Simulation summary

| compound | case | theory | remark | Δn_s in the atomic sphere relative to the same atom without the defect |
|---|---|---|---|---|
| amorphous InGaZnO4 of low density (4.75 g/cm³) | In atom (with a share of the trapped electrons; neighbours O at 2.11, 2.18, 2.19 and 2.39 Å; nearest metal In at 2.72 Å; 3.56 Å from the defect) at interstitial H (charge -1; as a hydroxyl; nearest metals Ga at 2.4 Å, Zn at 2.6 Å, In at 2.8 Å, Zn at 3.3 Å and Zn at 3.4 Å) | r²SCAN | a learned potential made the glass; metals trap two of the electrons, and in HSE06 such forms are almost never as stable as charge +1; includes a lasting rearrangement of the glass | 0.14 |